{"formula": "rhombohedral YbRb4I6", "sg": "R-3c, no. 167", "xc": "r²SCAN shifted to the HSE06 gap + SOC", "calculated absorption edge offset above Eg [eV]": 0.45, "lowest photon energy with direct absorption coefficient α_dir ≥ 10 μm⁻¹ [eV]": 6.85, "direct absorption coefficient at 589 nm [per μm]": 0.00, "η_max of an ideal 0.5 μm thick solar cell (direct transitions only) [%]": 4.8}
{"formula": "C21H12OS2", "sg": "P2/c", "xc": "r²SCAN+rVV10", "calculated E_gap [eV]": 0.86}
{"formula": "cubic ZrNaCs2Br6", "sg": "Fm-3m, no. 225", "xc": "r²SCAN+rVV10", "conduction-band effective mass [mₑ]": 3.30}
{"formula": "orthorhombic WTi", "sg": "Pmmn, no. 59", "xc": "r2SCAN", "ε2 at 0.5 eV excluding the intraband (Drude) term": 75, "ε2 at 0.75 eV excluding the intraband (Drude) term": 60, "ε2 at 1 eV excluding the intraband (Drude) term": 40, "ε2 at 1.25 eV excluding the intraband (Drude) term": 30, "ε2 at 1.5 eV excluding the intraband (Drude) term": 30, "ε2 at 2 eV excluding the intraband (Drude) term": 23}